Rb5RaK4Cu2Sb4 (Cm), closely spaced dopants by DFT (PBEsol) => shortest distance between the two Ra atoms 4.024 Å